Simulation summary

At the SevenNet-0 (machine-learned potential) level, IrCu2Ti (space group F-43m, No. 216) shows an elastic constant C11 of 171.4 GPa, an elastic constant C12 of 174.3 GPa and an elastic constant C44 of 43.44 GPa.
According to PET-MAD-S 1.6 (machine-learned potential), HgHfNSb (space group P3m1) has an elastic constant C11 of 63.64 GPa, an elastic constant C12 of 32.38 GPa, an elastic constant C13 of 47.45 GPa, an elastic constant C33 of 96.16 GPa and an elastic constant C44 of -2.59 GPa.
At the r²SCAN level, SnO2 (space group P42/nmc, No. 137) (constrained to the ZrO2 lattice) shows an elastic constant C11 of 283.2 GPa, an elastic constant C12 of 266.6 GPa, an elastic constant C13 of 67.99 GPa, an elastic constant C33 of 282.1 GPa and an elastic constant C44 of -31.65 GPa.
According to GFN1-xTB (tight binding), face-centered cubic Pt has an elastic constant C11 of 194.6 GPa, an elastic constant C12 of 193.6 GPa and an elastic constant C44 of -32.93 GPa. Experiment gives it a C11 of 347 GPa (cubic, single crystal, 298 K), a C12 of 251 GPa (cubic, single crystal, 298 K) and a C44 of 76.5 GPa (fcc).